Task: estimate the Stillinger-Weber (force field) result for Zn8S6TeSe [Pm, #6].
Answer: lowest Γ-point phonon frequency excluding acoustic modes (imaginary reported as negative) 57.09 cm^-1

Task: estimate the SevenNet-l3i5 (machine-learned potential) result for Ni2AuIn4 [R-3m, #166].
Answer: lowest Γ-point phonon frequency excluding acoustic modes (imaginary reported as negative) 53.32 cm^-1

Q: What does DFT-PBEsol give for Pb4ZnSe2Te3 [I4mm, #107]?
A: The lowest Γ-point phonon frequency excluding acoustic modes (imaginary reported as negative) is -92.78 cm^-1.

Task: estimate the MACE-MPA-0 (machine-learned potential) result for Sc3Au2Ag [P4/mmm].
Answer: lowest Γ-point phonon frequency excluding acoustic modes (imaginary reported as negative) 47.10 cm^-1

Task: estimate the PET-OMat-S (machine-learned potential) result for Ca4ZnSn2 [R-3m, #166].
Answer: lowest Γ-point phonon frequency excluding acoustic modes (imaginary reported as negative) 66.24 cm^-1

Task: estimate the PET-OMAD-S (machine-learned potential) result for Mo2In2C [P63/mmc, #194].
Answer: lowest Γ-point phonon frequency excluding acoustic modes (imaginary reported as negative) 21.22 cm^-1

Q: What does PET-OMat-S (machine-learned potential) give for CrNi6Sn [P4/mmm]?
A: The lowest Γ-point phonon frequency excluding acoustic modes (imaginary reported as negative) is 118.8 cm^-1.

Task: estimate the DFT (LDA) result for BaSrS2O8 [P-3m1, #164].
Answer: lowest Γ-point phonon frequency excluding acoustic modes (imaginary reported as negative) -72.99 cm^-1

Q: What does SevenNet-0 (machine-learned potential) give for Pb2H3Br [P-3m1, #164] (remark: doubtful: it relaxed to a cell whose proportions differ from the given one's by over 8%)?
A: The lowest Γ-point phonon frequency excluding acoustic modes (imaginary reported as negative) is -315.5 cm^-1.

Task: estimate the PET-MAD-S 1.6 (machine-learned potential) result for Sc2Sn3 [Immm, #71].
Answer: lowest Γ-point phonon frequency excluding acoustic modes (imaginary reported as negative) 38.17 cm^-1

Q: What does PET-OMat-S (machine-learned potential) give for CdSnSTe [Cm, #8]?
A: The lowest Γ-point phonon frequency excluding acoustic modes (imaginary reported as negative) is 26.59 cm^-1.

Task: estimate the EAM (force field) result for Ti4Mo3 [Cm, #8].
Answer: lowest Γ-point phonon frequency excluding acoustic modes (imaginary reported as negative) 125.4 cm^-1

Q: What does DFT-HSE06 give for TiIn7 [Fm-3m]?
A: The lowest Γ-point phonon frequency excluding acoustic modes (imaginary reported as negative) is 31.54 cm^-1.

Task: estimate the MACE-MPA-0 (machine-learned potential) result for IrCo2Ni2Si10 [R3m, #160].
Answer: lowest Γ-point phonon frequency excluding acoustic modes (imaginary reported as negative) 50.66 cm^-1

Q: What does PET-OMat-S (machine-learned potential) give for MnCo3 [P-6m2]?
A: The lowest Γ-point phonon frequency excluding acoustic modes (imaginary reported as negative) is 120.3 cm^-1.

Task: estimate the PET-OMat-S (machine-learned potential) result for Mo2Ru3Ni3 [P-6m2, #187].
Answer: lowest Γ-point phonon frequency excluding acoustic modes (imaginary reported as negative) 92.12 cm^-1

Task: estimate the BEEF-vdW result for C18H10Cl2N2O4 [P21/c] (at 4 GPa).
Answer: lowest Γ-point phonon frequency excluding acoustic modes (imaginary reported as negative) 43.29 cm^-1

Task: estimate the DFT-PBEsol result for C6H11I3N2O [P21/c] (at 2 GPa).
Answer: lowest Γ-point phonon frequency excluding acoustic modes (imaginary reported as negative) 15.42 cm^-1, average electronic part of the relative permittivity 4.418 and isotropically averaged refractive index n(λ → ∞) 2.102

Q: What does DFT-PBEsol give for Pt5Al [P4/mmm]?
A: The lowest Γ-point phonon frequency excluding acoustic modes (imaginary reported as negative) is 52.45 cm^-1.

Q: What does r2SCAN+D4 give for As4N6O [Pnnm, #58]?
A: The lowest Γ-point phonon frequency excluding acoustic modes (imaginary reported as negative) is -69.75 cm^-1, the average electronic part of the relative permittivity is 4.171 and the isotropically averaged refractive index n(λ → ∞) is 2.042.

Task: estimate the DFT-HSE06 result for Li4PtO4 [I4/m, #87] (remark: doubtful: it relaxed to a cell whose proportions differ from the given one's by over 8%).
Answer: lowest Γ-point phonon frequency excluding acoustic modes (imaginary reported as negative) 162.7 cm^-1

Task: estimate the DFT-PBEsol result for PbHg3Te4 [I-42m, #121].
Answer: lowest Γ-point phonon frequency excluding acoustic modes (imaginary reported as negative) 11.36 cm^-1

Task: estimate the PET-OMat-S (machine-learned potential) result for HfTi5C2 [Pm, #6].
Answer: lowest Γ-point phonon frequency excluding acoustic modes (imaginary reported as negative) 42.84 cm^-1

Task: estimate the DFT (LDA) result for RhPtAl2 [P4/mmm, #123].
Answer: lowest Γ-point phonon frequency excluding acoustic modes (imaginary reported as negative) 85.99 cm^-1, reflectance (589 nm) 41.05 %, optical constant n at 589 nm 2.418, extinction coefficient at 589 nm 2.174, optical constant n at 193 nm 2.378 and extinction coefficient at 193 nm 1.837

Task: estimate the DFT-r2SCAN result for CoAu4Ni2Cu [P4mm, #99] (remark: doubtful).
Answer: lowest Γ-point phonon frequency excluding acoustic modes (imaginary reported as negative) 45.16 cm^-1

Task: estimate the PET-OMat-S (machine-learned potential) result for Zr2P2Te [Immm, #71].
Answer: lowest Γ-point phonon frequency excluding acoustic modes (imaginary reported as negative) 45.13 cm^-1

Q: What does MACE-MPA-0 (machine-learned potential) give for PdNi2Si6 [I4/mmm, #139]?
A: The lowest Γ-point phonon frequency excluding acoustic modes (imaginary reported as negative) is 30.38 cm^-1.

Task: estimate the DFT-HSE06 result for Ta4Mn [I4/m, #87].
Answer: lowest Γ-point phonon frequency excluding acoustic modes (imaginary reported as negative) 118.7 cm^-1

Q: What does EAM (force field) give for CoPd2Ni9 [P4/mmm, #123]?
A: The lowest Γ-point phonon frequency excluding acoustic modes (imaginary reported as negative) is 93.22 cm^-1.

Q: What does DFT-r2SCAN give for Na3Mg4Y [P4/mmm, #123]?
A: The lowest Γ-point phonon frequency excluding acoustic modes (imaginary reported as negative) is 42.85 cm^-1.

Q: What does MACE-MPA-0 (machine-learned potential) give for Cd2HgZnS4 [Cm]?
A: The lowest Γ-point phonon frequency excluding acoustic modes (imaginary reported as negative) is 30.10 cm^-1.

Task: estimate the MACE-MPA-0 (machine-learned potential) result for LiSc4Ir2 [R-3m, #166].
Answer: lowest Γ-point phonon frequency excluding acoustic modes (imaginary reported as negative) 75.32 cm^-1